Calculations on Ni5GeAs in P4/mmm with DFT (r2SCAN) yield a volume of 11.9 Å³/atom. Calculations on V3S2Te4 in P3m1 (spins ferromagnetic) with rev-vdW-DF2 yield a volume of 22.5 Å³/atom. Calculations on CaSO3 in P21/c with DFT (PBEsol) yield a volume of 13.0 Å³/atom. With optPBE-vdW, we obtain for SrCu2Se4 in I41/a (+1.2% biaxial strain in the (001) plane) a volume of 25.7 Å³/atom.